First-principles data

At the DFT (r2SCAN) level, the A15 SnMo3(100) surface shows a surface energy of 2.09 J/m2.